First-principles data

Q: What does PBEsol on HSE06 geometries give for As on N's site next to Li on Ga's site in wurtzite GaN in P63mc (charge -1, spin 1/2, about C3v symmetry, nucleus: N with 3 Ga at 1.89 to 1.90 Å and 1 Li at 1.96 Å, 3.05 Å from the atom with the most spin, mean of 3 alike)?
A: The isotropic part of the nitrogen-14 hyperfine tensor is 11.6 MHz, the ¹⁴N anisotropic hyperfine constant b (A∥ = a + 2b) is 4.78 MHz, the ¹⁴N quadrupole coupling constant e²qQ/h is -1.70 MHz and the net spin within the atom's Voronoi cell is 0.099 electrons.

Q: What does DFT-HSE06 give for a substitutional S impurity at the N site (S<sub>N</sub>) in wurtzite aluminium nitride in P6<sub>3</sub>mc, hexagonal (charge 0, spin 1/2, about Cs symmetry, nucleus: N with 4 Al at 1.86 to 1.90 Å, 1.88 Å from the atom with the most spin, mean of 2 alike)?
A: The isotropic part of the nitrogen-14 hyperfine tensor is 36.8 MHz, the ¹⁴N anisotropic hyperfine constant b (A∥ = a + 2b) is 2.19 MHz, the ¹⁴N quadrupole coupling constant e²qQ/h is -0.45 MHz, the quadrupolar asymmetry parameter η<sub>Q</sub> is 0.10, the net spin within the atom's Voronoi cell is 0.058 electrons and the N<sub>s</sub>↑ − N<sub>s</sub>↓ in the atom's PAW sphere is 0.012 electrons.

Task: estimate the DFT-HSE06 result for a C–Ge defect pair (C<sub>Si</sub>–Ge<sub>Si</sub>) in beta-trisilicon tetranitride in P6<sub>3</sub>/m, hexagonal (charge +1, spin 1/2, about C1 symmetry, nucleus: N with 3 Si at 1.74 to 1.75 Å, 2.79 Å from the atom with the most spin).
Answer: isotropic part of the nitrogen-14 hyperfine tensor 6.00 MHz, ¹⁴N anisotropic hyperfine constant b (A∥ = a + 2b) 3.64 MHz, ¹⁴N quadrupole coupling constant e²qQ/h -1.92 MHz, quadrupolar asymmetry parameter η<sub>Q</sub> 0.22, net spin within the atom's Voronoi cell 0.062 electrons and N<sub>s</sub>↑ − N<sub>s</sub>↓ in the atom's PAW sphere 0.003 electrons

Q: What does PBEsol on HSE06 geometries give for a N–N defect pair (N<sub>O</sub>–N<sub>O</sub>) in ferroelectric orthorhombic hafnium dioxide (charge +1, spin 1/2, on the O site with 3 Hf at a mean 2.10 Å and the O site with 3 Hf at a mean 2.10 Å, about C1 symmetry, nucleus: N with 1 N at 1.37 Å and 4 Hf at 2.17 to 2.90 Å, part of the defect, 1.37 Å from the atom with the most spin) (remark: the electron may be partly the host's own)?
A: The isotropic part of the nitrogen-14 hyperfine tensor is 2.32 MHz, the ¹⁴N anisotropic hyperfine constant b (A∥ = a + 2b) is 14.0 MHz and the net spin within the atom's Voronoi cell is 0.285 electrons.

Task: estimate the DFT-HSE06 result for Al on B's site next to B on N's site in h-BN in P63/mmc (at the measured lattice, charge +1, spin 1/2, about Cs symmetry, nucleus: N with 3 B at 1.40 to 1.46 Å, 2.71 Å from the atom with the most spin, mean of 2 alike).
Answer: isotropic part of the nitrogen-14 hyperfine tensor 1.41 MHz, ¹⁴N anisotropic hyperfine constant b (A∥ = a + 2b) 2.18 MHz, ¹⁴N quadrupole coupling constant e²qQ/h 0.52 MHz, quadrupolar asymmetry parameter η<sub>Q</sub> 0.80, net spin within the atom's Voronoi cell 0.039 electrons and N<sub>s</sub>↑ − N<sub>s</sub>↓ in the atom's PAW sphere 0.001 electrons

Task: estimate the r2SCAN on HSE06 geometries result for a B–O defect pair (B<sub>Si</sub>–O<sub>N</sub>) in orthorhombic disilicon dinitride oxide (Si<sub>2</sub>N<sub>2</sub>O) in Cmc2<sub>1</sub>, orthorhombic (charge +1, spin 1/2, about C1 symmetry, nucleus: N with 1 B at 1.55 Å and 2 Si at 1.82 to 1.84 Å, with the most spin) (remark: in a test radical the isotropic part was over 25% off the all-electron value).
Answer: isotropic part of the nitrogen-14 hyperfine tensor 45.6 MHz and ¹⁴N anisotropic hyperfine constant b (A∥ = a + 2b) 33.4 MHz

Task: estimate the r2SCAN on HSE06 geometries result for N on O's site next to N on O's site in rutile SnO2 in P42/mnm (charge +2, spin 1, about C1 symmetry, nucleus: N with 1 N at 1.28 Å and 3 Sn at 2.24 to 2.41 Å, part of the defect, 1.28 Å from the atom with the most spin) (remark: in a test radical the isotropic part was over 25% off the all-electron value).
Answer: isotropic part of the nitrogen-14 hyperfine tensor 20.2 MHz and ¹⁴N anisotropic hyperfine constant b (A∥ = a + 2b) 11.9 MHz

Task: estimate the PBEsol on HSE06 geometries result for B on Mg's site next to N on O's site in MgO in Fm-3m (charge +1, spin 1/2, about Cs symmetry, nucleus: N with 1 B at 1.44 Å and 5 Mg at 2.23 to 2.50 Å, part of the defect and with the most spin) (remark: this charge is never the stable one).
Answer: isotropic part of the nitrogen-14 hyperfine tensor 13.3 MHz, ¹⁴N anisotropic hyperfine constant b (A∥ = a + 2b) 28.1 MHz, ¹⁴N quadrupole coupling constant e²qQ/h 3.82 MHz and net spin within the atom's Voronoi cell 0.587 electrons

Q: What does DFT-HSE06 give for a Mg–N defect pair (Mg<sub>Al</sub>–N<sub>O</sub>) in α-aluminium oxide in R-3c, rhombohedral (charge +3, spin 1/2, about C1 symmetry, nucleus: N with 2 O at 1.34 to 1.35 Å and 1 Mg at 2.11 Å, part of the defect and with the most spin)?
A: The isotropic part of the nitrogen-14 hyperfine tensor is 40.9 MHz, the ¹⁴N anisotropic hyperfine constant b (A∥ = a + 2b) is 40.5 MHz, the ¹⁴N quadrupole coupling constant e²qQ/h is 4.80 MHz, the quadrupolar asymmetry parameter η<sub>Q</sub> is 0.35, the net spin within the atom's Voronoi cell is 0.654 electrons and the N<sub>s</sub>↑ − N<sub>s</sub>↓ in the atom's PAW sphere is 0.022 electrons.

Task: estimate the r2SCAN on HSE06 geometries result for N on O's site next to Y on Ti's site in anatase TiO2 in I41/amd (charge +1, spin 1/2, about Cs symmetry, nucleus: N with 1 O at 1.34 Å, 2 Ti at 1.98 to 2.13 Å and 1 Y at 2.42 Å, part of the defect and with the most spin) (remark: in a test radical the isotropic part was over 25% off the all-electron value).
Answer: isotropic part of the nitrogen-14 hyperfine tensor 44.1 MHz and ¹⁴N anisotropic hyperfine constant b (A∥ = a + 2b) 35.5 MHz